Formula  Space group  System  Functional  Result
GaS  -  sheet  GGA-PBE  in-plane ⟨Y_2D⟩ 76.49 N/m
SnGeHfSiO8  Imm2, orthorhombic  -  GGA-PBE  conduction-band effective mass 0.30 m₀